First-principles data

At the r²SCAN+rVV10 level, Ag3SnSe2S2 [C2, no. 5] shows a S quadrupolar coupling constant CQ (absolute value) of 17.3 MHz and a highest nuclear quadrupole resonance frequency of sulfur of 8.64 MHz.
At the r²SCAN level, Pt4CuGa [C2/m] shows a Ga quadrupolar coupling constant CQ (absolute value) of 14.0 MHz and a highest nuclear quadrupole resonance frequency of gallium of 7.51 MHz.